We ran ωB97M-V/C-PCM//B3LYP-D4 on the aqueous reaction of water with the SiO2 model cluster Si(OH)2F-OSi(OH)3 that breaks the Si–O bond (+4 explicit H2O, pure H2O, associative) (remark: this method missed its lab check) and found that its G(INT3, adduct) − G(separated reactants) at 25 °C is 46.9 kJ/mol, its Gibbs free energy change at 25 °C on going from the separated reactants to transition state 4 (breaking of the Si-O bond) is 52.8 kJ/mol and its ΔG(separated reactants → product complex) at 25 °C is 22.2 kJ/mol.

We ran DD-RSH-CAM on an Ir dopant on a Pb site in rock salt PbS (remark: this method missed its lab check) and found that its most positive thermodynamically stable charge state is 1 e and its lowest value of q among the stable charge states is 0.00 e.

When AlSb (F-43m) with Zn on 3.12% of the Al sites (5.4×10²⁰ cm⁻³) (periodic array of neutral dopants, at the undoped r2SCAN+rVV10 lattice, no spin-orbit coupling) is calculated with HSE06 on r2SCAN geometries (remark: this method missed its lab check), the hole optical effective mass is 0.411 m_e and the intraband plasma frequency is 1.34 eV.

When Ge on Si's site next to interstitial H in β-Si3N4 (P63/m) (net spin 0 μB at charge +1 and 1 μB at charge 0) is calculated with r2SCAN meta-GGA (remark: it has rearranged away from the named sites; one charge is never the lowest (negative U)), the configuration-coordinate difference ΔQ between the q = +1 and q = 0 equilibrium geometries is 11.63 amu^½ Å and the peak atomic displacement for the +1/0 charge-state pair is 1.45 angstrom.

We ran LC-ωPBE-D3(BJ)/SMD//B3LYP-D4 with no outer waters on the binding of C6H4O2²⁻ to [Bi(C6H4O2)(H2O)3]⁺ in water to give [Bi(C6H4O2)2]⁻ and 3 H2O (ligand, in any protonation state: catecholate) (remark: the same calculation in ωB97M-V/SMD missed its lab check; the method's mean absolute error on like measurements is 10.4 log units) and found that its log₁₀ K_bind (25 °C) is 32.5.

When a 3-atom Mg cluster on the bare InP(110) surface (non-reacted adsorption configuration) is calculated with r2SCAN+rVV10 (remark: this method missed its lab check; may include a change of the surface itself; the flat form isn't level), the flat-lying to heaped or upright conversion energy is 1.50 eV.

We ran DFT (PBEsol) on TiO2 (anatase, 8 f.u.) with Ti partially replaced by 2 La and 1 W (lowest-energy configuration found, zero stress, space group P1, axes of the ideal anatase cell with a ≤ b) (remark: the same calculation in PBEsol on the r2SCAN+rVV10 structure missed its lab check; the anatase cell is probably only metastable; the anatase cell is partly reconstructed) and found that its high-frequency dielectric constant along b is 4.96.

When a Zn atom (bonded to 4 O and 1 H; to 4 O without the defect; 2.20 Å from the defect) at interstitial H (charge -1; as H on metal; nearest metals Zn at 1.6 Å, Zn at 2.2 Å, Zn at 2.4 Å, Zn at 2.8 Å and Ga at 2.8 Å) in Ga-Zn-O in the amorphous phase (Ga:Zn at. ratio 1:1) is calculated with HSE06 on r2SCAN geometries (remark: such values missed their lab check; a learned potential made the glass; usually not the lowest form at this charge; includes a lasting rearrangement of the glass), the ⁶⁷Zn C_Q is -36.1 MHz.

We ran RPBE on rescaled rev-vdW-DF2 geometries on interstitial chlorine just below the aluminum-terminated (001) surface of θ-phase CuAl2 (Cl: 1.4 at./nm², strongest-binding site 2.15–5 Å deep) (remark: the same calculation in rev-vdW-DF2 missed its lab check on pure metals; metastable, as a structure with a displaced host atom lies lower) and found that its absorption energy of chlorine with respect to gaseous HCl minus half a molecule of H2 (negative values are exothermic) is 2.73 eV and its energy relative to the adsorbed state Cl* is 4.02 eV.

When interstitial hydrogen near the interface between amorphous Al2O3 and the underlying amorphous SiO2 (4.7 Å from interface 1 in a-SiO2, bonded to 1 O for q = +1 and to 1 Si for q = -1) is calculated with HISS (remark: one site in one model; a metastable level in HSE06; includes a wider rearrangement of the stack; the H stays a proton, with its electrons on the stack's own atoms; not converged with the cell's size; the same calculation in HSE06 missed its lab check), the (+1/0) charge transition level above the VBM of amorphous Al2O3 is 5.45 eV.

We ran HSE06 ΔSCF on r2SCAN+rVV10 geometries on an O atom (in C5H3F6O2; bonded to H and C; donating an H bond to O) of reacted hexafluoroacetylacetone (enol) (turned into C5H3F6O2 (with H from the slab, on Si)) on Si(110), with one H on each top Si atom (coverage 0.80 per nm²) (remark: not checked against measurements; other products may be lower) and found that its O 1s CLS relative to the O bonded to H and C in gas-phase hexafluoroacetylacetone (Hhfac) is -2.03 eV.

We ran r2SCAN molecular dynamics on the recoil ejection of Hf from the surface of fluorinated monoclinic HfO2(001), with 7.6 bridging F per nm² (kick 50° from the outward normal at a random open azimuth to the Hf atom, which has 4 Hf-O and 2 Hf-F bonds to the surface and lies 1.13 Å below the highest atom, 1.06 nm² cell at 0 K, one trajectory after a recoil of 36.23 eV, the departing fragment being the kicked atoms with any ligands that hung on them, less any that have broken away) (remark: may be off, as the trajectory didn't conserve energy well) and found that its force pulling the departing fragment back at t = 13.06 fs is -0.21 eV/Å, its force pulling the departing fragment back at t = 25.58 fs is 2.86 eV/Å, its force pulling the departing fragment back at t = 39.04 fs is 5.37 eV/Å, its force pulling the departing fragment back at t = 53.55 fs is 4.03 eV/Å, its force pulling the departing fragment back at t = 71.32 fs is 6.70 eV/Å and its force pulling the departing fragment back at t = 92.56 fs is 3.24 eV/Å.

When interstitial Li at the Si core of the 90° Shockley partial in SiC (F-43m, No. 216) (Burgers vector 1/6⟨112⟩, line along ⟨110⟩, glide plane (111), core structure: glide set, with the double-period reconstruction, one defect per 12.3 Å of line) is calculated with r2SCAN meta-GGA, the distance between lithium and its closest atom in the bulk, charge +1 is 1.89 angstrom and the Löwdin charge of Li in the bulk, charge state +1 is 0.78 e.

When a free-standing (101) film of 8 cation layers cut from polar orthorhombic (Pca21) ZrO2 (polar axis c, with 3 × (O replaced by NH) on each face per 37 Å² cell) is calculated with HSE06 on r2SCAN+rVV10 geometries (remark: not checked against measurements; it may have no barrier to the lower form; sensitive to the arrangement of H; only metastable; the k-mesh can miss a band edge), the electron affinity E_vac − EC (bulk EC, surface with positive bound polarization charge) is 0.21 eV and the EA (bulk band edge, negative polar face) is 1.89 eV.

We ran TASK on interstitial oxygen near the interface between amorphous ZrO2 and the underlying amorphous Al2O3 (located 0.2 Å from interface 2 within a-Al2O3, at q = 0 bonded to 1 Al + 1 O + 2 Zr, at q = -2 bonded to 2 Al + 1 Zr) (remark: one site in one model; the defect moves or rebonds away from this site; not converged with the cell's size; its depth differs with its charge; the same calculation in HSE06 missed its lab check) and found that its (0/-2) charge transition level above the VBM of amorphous ZrO2 is 1.30 eV.

We ran DD-RSH-CAM on K on Al's site in GaAl3P4 (P-43m) (an ordered alloy) and found that its minimum K–P interatomic distance in charge state -1 is 2.73 angstrom, its K off-site displacement, q = -1 is 0.54 angstrom, its minimum K–P interatomic distance in charge state -2 is 2.79 angstrom and its K off-site displacement, q = -2 is 0.47 angstrom.

We ran PBEsol ΔSCF on r2SCAN+rVV10 geometries on a C atom (in C5HF4O2; bonded to 2 F and C; one of 2 alike) of reacted hexafluoroacetylacetone (enol) (split into C5HF4O2 (on Ti), 2 × F (on Ti) and H (on Ti)) on adsorbate-free Ti(0001) (adsorbed at a surface density of 0.84 × 10¹⁴ per cm²) (remark: not checked against measurements; other products may be lower) and found that its core-level C 1s binding-energy shift (relative to C bonded to 3 F and C in gaseous Hhfac, a mean over 2 such atoms, after adding the adsorbate-free surface's work function) is -5.91 eV.

We ran r2SCAN meta-GGA on V_Be-mediated Ti_Be diffusion in wurtzite BeO (path: the lowest for long-range travel within one plane, charge 0) (remark: a rival form or path lies close; not checked against measurements) and found that its lowest principal value of the elastic dipole difference, saddle point minus orientation-averaged ground state (positive = expansive) is -5.6 eV, its second-largest eigenvalue of the migration dipole tensor P_sad − ⟨Pgs⟩, ground state averaged over its orientations, positive sign for dilation is 4.1 eV and its highest principal value of the activation elastic dipole tensor (saddle point minus orientation-averaged ground state, positive for expansion) is 17.8 eV.

We ran r2SCAN meta-GGA on InAs (F-43m, No. 216) (uniaxial strain ⊥ (100), zero transverse strain) and found that its E_strain at tensile strain ε = 36% is 654.2 meV per atom, its E_strain at tensile strain ε = 39% is 736.6 meV per atom, its E_strain at tensile strain ε = 42% is 818.6 meV per atom and its E_strain at tensile strain ε = 45% is 899.7 meV per atom.

When a Ga atom (bonded to 4 O; 3.57 Å from the defect) (the higher in coupling of 2 such) at an O vacancy (charge 0; the missing O was bonded to 2 In and 1 Zn; nearest metals In at 1.7 Å, In at 1.9 Å, Zn at 2.0 Å, Zn at 2.9 Å and Ga at 3.6 Å) in a-InGaZnO (In:Ga:Zn = 2:1:2) is calculated with HSE06 on r2SCAN geometries (remark: such values missed their lab check; a learned potential made the glass), the ⁷¹Ga NMR quadrupolar coupling parameter C_Q is 21.2 MHz.

We ran rev-vdW-DF2 on an ordered monolayer of the phosphonic acid C8H19O3P (R-PO(OH)2 → RPO3* + H2, R = octyl) on bare Al(111) substrate (molecular coverage 4.15 nm⁻², 2 per periodic cell) (remark: not checked against measurements; a thicker slab binds a little more weakly) and found that its SAM formation energy per molecule vs the unfunctionalized surface and gas-phase precursor (negative if exothermic) is -3.80 eV and its SAM formation energy per area vs the unfunctionalized surface and gas-phase precursor (favorable when negative) is -15.7 eV/nm².

When a Mg dopant on a Ga site neighboring a Mg dopant on a Ga site in β-Ga2O3 (charge 0, spin 1, on the Ga site with 4 O at a mean 1.84 Å and the Ga site with 6 O at a mean 2.00 Å, about C1 symmetry) is calculated with HSE06 hybrid DFT, the spin population summed over all Ga atoms is -0.04 electrons, the spin population summed over all Mg atoms is -0.01 electrons and the spin population summed over all O atoms is 2.05 electrons.

When a La dopant on a Hf site neighboring a W dopant on a Hf site in HfZrO4 (Pc, No. 7) (polar orthorhombic phase, Hf and Zr in alternate (001) planes, charge +1, atom: Zr with 7 O at 2.01 to 2.30 Å, 3.5 Å from the defect) is calculated with r2SCAN ΔSCF (remark: such values missed their lab check, which had only other elements), the Zr 3d core-level shift relative to the perfect crystal is 0.22 eV, the initial-state Zr 3d binding-energy shift with respect to the pristine crystal is 0.23 eV and the final-state relaxation contribution to the Zr 3d BE shift from the perfect-lattice value is -0.01 eV.

We ran binary-encounter-Bethe (BEB) theory on G0W0 levels//ωB97X-D3(BJ) on gaseous Rh(iPr-amd)(CO)2 (name: dicarbonyl(N,N'-diisopropylacetamidinato)rhodium) (remark: not checked against measurements) and found that its total ionisation cross section σ_ion for 8 eV electrons is 0.101 Å², its total ionisation cross section σ_ion for 10 eV electrons is 0.995 Å², its total ionisation cross section σ_ion for 12 eV electrons is 2.52 Å², its total ionisation cross section σ_ion for 15 eV electrons is 6.12 Å², its total ionisation cross section σ_ion for 20 eV electrons is 14.5 Å² and its total ionisation cross section σ_ion for 30 eV electrons is 26.9 Å².

We ran ωB97M-V with measured sublimation enthalpies on the reaction Al(C2H5)3(g) + 1/2 [Cu(Me-amd)]2(g) → Cu(s) + Al(Me-amd)(C2H5)2(g) + C2H4(g) + 1/2 H2(g) (Me-amd: N,N'-dimethylacetamidinate) (remark: this method missed its lab check) and found that its heat of reaction at 298 K (ΔH) is -1.27 eV.

We ran r2SCAN molecular dynamics on the recoil ejection of OH from the surface of hydroxylated α-Al2O3(0001), with 5.1 terminal OH and 5.1 bridging OH per nm² (center-of-mass impulse on OH along the outward normal, with its O atom 0.61 Å below the highest atom and 1 O-Al bond to the substrate, cell area 1.37 nm², T = 0 K) (remark: not checked against measurements) and found that its est. post-escape outward K.E. of OH (recoil energy 6.835 eV) is 0.16 eV and its est. post-escape outward K.E. of OH (recoil energy 8.589 eV) is 2.19 eV.

When AlH3(N(CH3)3) adsorption on Al-terminated Ni2Al3(10-11) is calculated with RPBE//rev-vdW-DF2 (remark: the same calculation in rev-vdW-DF2 missed its lab check), the ΔE_ads (negative for stable adsorption) is -1.30 eV and the E_form using solid Al and CH4, NH3 and H2 gases as references is 2.07 eV.

When an O atom (bonded to 1 In and 2 Ga at 1.82 to 2.18 Å) in In-Ga-O in the amorphous phase (In:Ga at. ratio 1:2) (no defects, quench #8) is calculated with LAK on r2SCAN geometries (remark: such values missed their lab check; a learned potential made the glass), the ¹⁷O quadrupole coupling C_Q (eQV_zz/h) is 5.70 MHz.

When a single Ga adatom on W(100) is calculated with DFT (PBEsol) (remark: the same calculation in r2SCAN+rVV10 missed its lab check on barriers), the surface migration energy by the hopping mechanism, easiest direction is 1.270 eV, the surface migration energy by the hopping mechanism, second easiest direction is 1.560 eV and the surface exchange barrier is 1.864 eV.

We ran HSE06 hybrid DFT on an interstitial Ni atom in alpha-As2Se3 (remark: a lower state may be missing; this method missed its lab check on levels) and found that its zero-phonon line (ZPL) for hole capture at q = 0 is 1.37 eV, its Franck-Condon shift dFC for capture of a hole by a center of charge 0 is 0.69 eV, its emission peak energy for radiative hole capture in charge state 0 is 0.69 eV and its PL band width W(300 K) for hole capture by the 0 state is 0.45 eV.

When an Al dopant on a La site neighboring an Y dopant on a La site in hexagonal La2O3 (charge +1, spin 1/2, about C1 symmetry, nucleus: La with 7 O at 2.34 to 2.84 Å, 4.62 Å from the atom with the most spin) is calculated with DD-PBE0 on HSE06 geometries (remark: a lower, rearranged state exists), the N↑ − N↓ in the atom's Voronoi cell is 0.004 electrons.

When the etch step (*O)Si(OH)3 + H2O(g) → *OH + Si(OH)4(g) (H2O breaking the last Si-O back bond; once the site has reacted with 2 H2O) on α-quartz SiO2(10-10) with 7.6 vicinal silanols per nm² (simulation cell of 1.31 nm²) is calculated with HSE06-D3(BJ)//r2SCAN+rVV10 with a ωB97M-V cluster correction (remark: r2SCAN+rVV10 missed its lab check on barriers), the activation barrier relative to the adsorbed reactants is 1.54 eV, the E(TS) − E(separated reactants) is 0.78 eV, the transition-state energy relative to the adsorbed products is 0.98 eV and the overall Ea (max. rise from any state to a later one, incl. desorption) is 1.58 eV.